Computed values

When Ni2NbBO6 [Pnma] is calculated with r2SCAN+U, the elastic modulus c44 is 98.3 GPa, the elastic modulus c55 is 104 GPa and the elastic modulus c66 is 73.3 GPa.